Calculated properties

Compound	Space group	Case	Method	Density of states within about 0.4 eV of the Fermi level [states/eV per atom]
Al4 Co1 Cu3 Ta4	Amm2, No. 38	under 20 GPa	optB88-vdW	0.682
Ca1 Cu4 Sb2	P42/mnm, No. 136	-	GGA-PBEsol	0.274